We ran r²SCAN+rVV10 on the reaction PH3 → PH2* + H* (with the H going to the surface's O, opening one of the surface's Si-O bonds) on amorphous SiO₂ with 4.1 OH per 100 Å² of surface (supercell area of 1.45 nm²) (remark: one patch of a glass that a learned potential made; the slab has a lower form) and found that its d_TS(H–O) of the bond formed in the reaction is 1.09 Å, its d_TS(P–Si) of the bond formed in the reaction is 2.73 Å, its P–H separation at the saddle point for the bond that breaks is 1.92 Å, its O–Si separation at the saddle point for the bond that breaks is 1.79 Å, its lower bound on the imaginary frequency along the reaction coordinate at the transition state is 643 cm^-1 and its ΔE_ZPE of the transition state with respect to the isolated reactants is -0.02 eV.